We ran r2SCAN on WPt (space group Amm2, orthorhombic) and found that its number of electrons in occupied 5d states per W atom is 4.9, its occupied W 5d band centre relative to E_F is -2.92 eV, its number of electrons in occupied 5d states per Pt atom is 8.8 and its occupied Pt 5d band centre relative to E_F is -4.46 eV.
When Y6CuBi2 (space group P-62m, hexagonal) is calculated with r2SCAN+rVV10, the number of electrons in occupied 4d states per Y atom is 2.1, the occupied Y 4d band centre relative to E_F is -1.70 eV, the number of electrons in occupied 3d states per Cu atom is 9.6, the occupied Cu 3d band centre relative to E_F is -3.20 eV, the number of electrons in occupied 6s states per Bi atom is 1.6 and the occupied Bi 6s band centre relative to E_F is -11.51 eV.
We ran r2SCAN+rVV10 on Ba2P7Br (space group P21/m, monoclinic) and found that its number of electrons in occupied 5p states per Ba atom is 6.0, its VBM-referenced center of mass of the occupied Ba 5p partial DOS is -13.04 eV, its number of electrons in occupied 3p states per P atom is 3.6, its number of electrons in occupied 4p states per Br atom is 5.7 and its VBM-referenced center of mass of the occupied Br 4p partial DOS is -3.19 eV.
We ran r2SCAN+rVV10 on C14H26CoO6 (space group P-1, triclinic) and found that its number of electrons in occupied 3d states per Co atom is 7.2, its VBM-referenced center of mass of the occupied Co 3d partial DOS is -1.92 eV, its number of electrons in occupied 1s states per H atom is 0.6, its VBM-referenced center of mass of the occupied H 1s partial DOS is -6.33 eV, its number of electrons in occupied 2p states per C atom is 2.8 and its VBM-referenced center of mass of the occupied C 2p partial DOS is -6.25 eV.
We ran r2SCAN on Sr2Mg3Zn4Al (space group P-4m2) and found that its number of electrons in occupied 3d states per Zn atom is 10, its occupied Zn 3d band centre relative to E_F is -7.36 eV, its number of electrons in occupied 3p states per Al atom is 3.5 and its occupied Al 3p band centre relative to E_F is -2.13 eV.
When Ag3Sb4F24 (space group I-43d) is calculated with r2SCAN, the number of electrons in occupied 4d states per Ag atom is 9.6, the occupied Ag 4d band centre relative to E_F is -1.14 eV, the number of electrons in occupied 5s states per Sb atom is 0.6, the occupied Sb 5s band centre relative to E_F is -9.03 eV, the number of electrons in occupied 5p states per Sb atom is 0.8 and the occupied Sb 5p band centre relative to E_F is -5.79 eV.
We ran r2SCAN on Y3Ga5 (space group Pnma) and found that its number of electrons in occupied 4d states per Y atom is 2.1, its occupied Y 4d band centre relative to E_F is -1.94 eV, its number of electrons in occupied 4s states per Ga atom is 1.1, its occupied Ga 4s band centre relative to E_F is -6.18 eV, its number of electrons in occupied 4p states per Ga atom is 2.2 and its occupied Ga 4p band centre relative to E_F is -2.60 eV.
We ran r2SCAN+U on CuCd2(PO4)2 (space group P-1, triclinic) and found that its number of electrons in occupied 2p states per O atom is 5.1 and its VBM-referenced center of mass of the occupied O 2p partial DOS is -3.13 eV.
When HfAu6In (space group C2/m, monoclinic) is calculated with r2SCAN, the number of electrons in occupied 5d states per Hf atom is 3.1, the occupied Hf 5d band centre relative to E_F is -3.52 eV, the number of electrons in occupied 5d states per Au atom is 9.6, the occupied Au 5d band centre relative to E_F is -5.06 eV, the number of electrons in occupied 5s states per In atom is 1.4 and the occupied In 5s band centre relative to E_F is -6.20 eV.
We ran r2SCAN on IrPdB (space group P21/m, monoclinic) and found that its number of electrons in occupied 5d states per Ir atom is 7.8, its occupied Ir 5d band centre relative to E_F is -3.62 eV, its number of electrons in occupied 4d states per Pd atom is 9.2, its occupied Pd 4d band centre relative to E_F is -2.99 eV, its number of electrons in occupied 2p states per B atom is 2.5 and its occupied B 2p band centre relative to E_F is -4.92 eV.
We ran r2SCAN+rVV10 on Ba6AsS2I3 (space group C2/m, monoclinic) and found that its number of electrons in occupied 5p states per Ba atom is 6.0, its occupied Ba 5p band centre relative to E_F is -14.78 eV, its number of electrons in occupied 4s states per As atom is 1.8, its occupied As 4s band centre relative to E_F is -10.16 eV, its number of electrons in occupied 4p states per As atom is 5.0 and its occupied As 4p band centre relative to E_F is -2.25 eV.
We ran r2SCAN on BaNi2InSn (space group P4/nmm, tetragonal) and found that its number of electrons in occupied 5p states per In atom is 2.3, its occupied In 5p band centre relative to E_F is -2.62 eV, its number of electrons in occupied 5s states per Sn atom is 1.6, its occupied Sn 5s band centre relative to E_F is -7.55 eV, its number of electrons in occupied 5p states per Sn atom is 3.3 and its occupied Sn 5p band centre relative to E_F is -2.59 eV.
We ran r2SCAN+U on PbInPuBr6 (space group P-31c, trigonal) and found that its number of electrons in occupied 6d states per Pu atom is 1.8, its number of electrons in occupied 5f states per Pu atom is 5.2, its VBM-referenced center of mass of the occupied Pu 5f partial DOS is -0.90 eV, its number of electrons in occupied 4p states per Br atom is 5.3 and its VBM-referenced center of mass of the occupied Br 4p partial DOS is -2.35 eV.
We ran r2SCAN on TiAuIn (space group F-43m, cubic) and found that its number of electrons in occupied 5p states per In atom is 2.6 and its VBM-referenced center of mass of the occupied In 5p partial DOS is -2.35 eV.
When NaBa3BiO6 (space group R-3c) is calculated with r2SCAN, the number of electrons in occupied 2p states per O atom is 5.2 and the VBM-referenced center of mass of the occupied O 2p partial DOS is -1.11 eV.
When CuGe2Te4 (space group P-42m) is calculated with r2SCAN+rVV10, the number of electrons in occupied 3d states per Cu atom is 9.8, the occupied Cu 3d band centre relative to E_F is -2.96 eV, the number of electrons in occupied 4s states per Ge atom is 1.6, the occupied Ge 4s band centre relative to E_F is -9.22 eV, the number of electrons in occupied 4p states per Ge atom is 2.4 and the number of electrons in occupied 5s states per Te atom is 1.8.